Within DD-PBE0 on HSE06 geometries, lanthanum replacing aluminum next to zinc replacing aluminum in α-aluminium oxide [R3̄c] (charge 0, spin 1/2, about C1 symmetry, nucleus: Al with 6 O at 1.80 to 1.98 Å, 1.97 Å from the atom with the most spin) (remark: the isotropic part lacks core polarization) is found to have a ²⁷Al isotropic hyperfine coupling constant of -15.4 MHz and a b(²⁷Al) = (A∥ − A_iso)/2 of 0.60 MHz.
Within r2SCAN on HSE06 geometries, nickel replacing aluminum in aluminium nitride (AlN) (charge -2, spin 1/2, about Cs symmetry, nucleus: Al with 4 N at 1.82 to 1.91 Å, 3.17 Å from the atom with the most spin) (remark: the isotropic part lacks core polarization) is found to have a ²⁷Al isotropic hyperfine coupling constant of 2.62 MHz and a b(²⁷Al) = (A∥ − A_iso)/2 of 0.58 MHz.